Calculated properties

With Meep, on r2SCAN+rVV10, we obtain for monoclinic Nb5Se8 (space group C2/m, #12) a wire-grid extinction ratio at 193 nm of 22.3 dB and a wire-grid transmittance at 193 nm of 29 %.